Computed values

## trigonal Cd3S2Se (P3m1, no. 156), neutral Cd_i, 36-atom cell
PBEsol results
remark: doubtful
calculated gap between the highest occupied and lowest unoccupied levels: 0.099 eV

## rhombohedral Hg2AsI (R3m, no. 160), Se_As, 14.3% Se
PBEsol results
unit-cell edge length a: 4.518 Å
cell parameter along the c axis: 22.85 Å
⟨d⟩ from the doped site to its 4 NNs: 2.702 Å
change in cell volume per atom: 0.722 %